Simulation summary

| Formula | Symmetry | System | Theory | Remark | Result |
|---|---|---|---|---|---|
| KNaTa<sub>2</sub>O<sub>6</sub> | Amm2 | -1.5% biaxial strain parallel to (100) | DFT-PBEsol | - | out-of-plane strain ε<sub>⊥</sub> for the (100) orientation 0.506 % |
| Ta<sub>3</sub>W<sub>2</sub> | I4/mmm | - | r2SCAN+SOC | - | calculated E<sub>g</sub> 0.00 eV |
| SiSSe | Pmm2 | - | rev-vdW-DF2 | doubtful: it relaxed to a cell whose proportions differ from the given one's by over 8% | isotropic shear modulus μ (Hill approximation) 14.91 GPa; polycrystalline Young's modulus (Hill) 38.65 GPa; ν<sub>VRH</sub> 0.296 |
| Y<sub>5</sub>TiZn<sub>6</sub> | Immm | - | MACE-MPA-0 (machine-learned potential) | - | isotropic shear modulus μ (Hill approximation) 24.52 GPa; polycrystalline Young's modulus (Hill) 64.04 GPa; ν<sub>VRH</sub> 0.306; longitudinal sound velocity v<sub>l</sub> (polycrystalline) 3.932 km/s; transverse elastic wave velocity in the polycrystal 2.080 km/s; Debye characteristic temperature from elastic data 248.5 K |
| Zr<sub>8</sub>W | I4/mmm | - | MACE-MPA-0 (machine-learned potential) | - | ΔE<sub>f</sub> 0.09 eV per atom |
| ZrHfCu | P4/nmm | - | SevenNet-l3i5 (machine-learned potential) | without LO-TO splitting | highest optical phonon frequency at Γ 186 cm^-1 |
| C<sub>51</sub>H<sub>33</sub>Cl<sub>3</sub>O<sub>4</sub>S<sub>4</sub> | P1 | - | DFT-r2SCAN | - | calculated E<sub>g</sub> 2.83 eV |
| Ge<sub>3</sub>N | Cmmm | - | r2SCAN+rVV10 | - | volume per atom 34.5 Å3/atom |